Task: estimate the an independent-particle absorption spectrum (r2SCAN+rVV10, shifted to HSE06's gap) result for orthorhombic Ge2N3Na (Cmc2_1).
Answer: birefringence at 589 nm 0.055, refractive index at 589 nm 2.14 and calculated height of the onset of absorption above the band gap 0.18 eV

Task: estimate the an independent-particle absorption spectrum (r2SCAN, shifted to HSE06's gap) result for monoclinic HfO2Se2Zr (P2_1).
Answer: birefringence at 589 nm 0.021, refractive index at 589 nm 2.87 and calculated height of the onset of absorption above the band gap 0.69 eV

Task: estimate the r2SCAN+rVV10 result for tetragonal CaSnTe2 (P4/mmm) (gap: own, wavelength: 589, thickness: 500).
Answer: birefringence at 589 nm 0.308

Q: What does an independent-particle absorption spectrum (r2SCAN, shifted to HSE06's gap) give for rhombohedral F9Hg6TaTe4 (R3)?
A: The birefringence at 589 nm is 0.011, the refractive index at 589 nm is 2.10 and the calculated height of the onset of absorption above the band gap is 0.17 eV.